When In2Ga2AsPSb2 [Pm] is calculated with MS2 (remark: doubtful: it includes the strain energy of another functional's geometry), the E_mix (ref. GaInAsSb and GaInPSb, both P3m1) is 0.446 meV atom⁻¹.